## trigonal HgPb2S2Se (P3m1)
PET-MAD-S 1.6 (machine-learned potential) results
C11: 53.82 GPa
C12: 74.00 GPa
C13: 43.79 GPa
C33: 81.21 GPa
C44: -20.06 GPa

## orthorhombic Al4AgNi3 (Cmmm)
DFT (PBEsol) results
unit-cell edge length a: 6.061 angstrom
unit-cell edge length b: 11.84 angstrom
unit cell dimension c: 2.836 angstrom
ρ: 6.396 g/cc
mean NN distance: 2.522 angstrom
d_min(Ni–first shell): 2.493 angstrom